## tetragonal Br4CoCu2 (101) [I-42m, no. 121], 4.9 Å thick film
PBEsol results
surface energy: 0.1 J m⁻²

## tetragonal CoP2SrV (100) [I-4m2, no. 119], 7.6 Å thick film
PBEsol results
surface energy: 1.5 J m⁻²

## tetragonal Au2IrZn5 (100) [I4/mmm, no. 139], 10.0 Å thick film
LDA results
remark: doubtful: the cells may differ in a second way, such as a distortion that only some of them made, so their differences needn't come from the stated change
E_vac − EF: 4.2 eV

## Li2Ba2ZrS5 [C2/m], (010) surface, 8.0 Å film
HSE06 results
ionization potential: 5.5 eV

## rhombohedral K2MoO8PbW [R3m, no. 160]
vdW-DF results
remark: doubtful
CBM effective mass: 1.65 m_0

## tetragonal OZn (100) [I4/m, no. 87], 8.2 Å thick film
LDA results
conduction band minimum below the vacuum level: 4.6 eV
experiment: OZn (P63mc): electron affinity 4.5 eV

## tetragonal SnV2 [I4/mmm, no. 139]
SCAN+rVV10 results
DOS near EF (about ±0.2 eV): 0.636 states/eV per atom
mean Fermi speed: 3.274 10⁵ m/s

## trigonal HfP2Pd2 [P-3m1, no. 164], neutral Hf_P, pure-element reservoirs, 30-atom supercell
r2SCAN results
E_form: 2.2 eV

## tetragonal In4SbTe3 (100) [I4/mmm, no. 139], 6.1 Å thick film
r2SCAN results
surface energy: 0.2 J m⁻²

## trigonal Be3CdTe6Zn2 [P3m1, no. 156], Cl_Te (site 2 of 6), substituted fraction x = 1/24
r2SCAN+rVV10 results
remark: doubtful: it includes the strain energy of another functional's geometry
substitution energy: 0.7 eV

## HfNbCS [P-6m2], (11-20) surface, 8.3 Å film
PBEsol results
DOS near EF (about ±0.2 eV): 0.403 states/eV per atom

## TaRuCo [P63/mmc], (10-10) surface, 14.6 Å film
r2SCAN results
DOS near EF (about ±0.2 eV): 0.496 states/eV per atom
degree of spin polarisation around EF: -19.36 %
largest atomic spin magnetic moment: 1.438 μB